[r2SCAN] low-density amorphous structure of InGaZnO₄ at 5.53 grams per cubic centimetre, In atom (neighbours O at 2.01, 2.02, 2.10 and 2.24 Å; nearest metal Zn at 3.09 Å; 2.17 Å from the defect) at an O vacancy (charge +2; the missing O was bonded to 2 In and 1 Ga; nearest metals In at 2.2 Å, Ga at 2.3 Å, In at 2.4 Å, In at 3.3 Å and Ga at 3.6 Å) (remark: not checked against measurements; a learned potential made the glass; without the cell's charged background, about 0.2 eV higher per unit of positive charge; with the core hole its sign may differ): initial-state contribution to the In 1s binding energy shift from the average over In atoms in the defect-free film = 0.90 eV, In 1s binding energy shift without final-state effects, relative to the same atom in the absence of the defect = 0.76 eV
[r2SCAN] amorphous indium gallium zinc oxide with an atomic ratio of In:Ga:Zn = 10:1:1, In atom (bonded to 5 O; 3.89 Å from the defect) at an O vacancy (charge +2; the missing O was bonded to 4 In; nearest metals In at 2.2 Å, In at 2.5 Å, In at 2.6 Å, In at 2.6 Å and In at 3.7 Å) (remark: not checked against measurements; a learned potential made the glass; without the cell's charged background, about 0.2 eV higher per unit of positive charge; with the core hole its sign may differ): initial-state contribution to the In 1s binding energy shift from the average over In atoms in the defect-free film = 0.00 eV, In 1s binding energy shift without final-state effects, relative to the same atom in the absence of the defect = -0.04 eV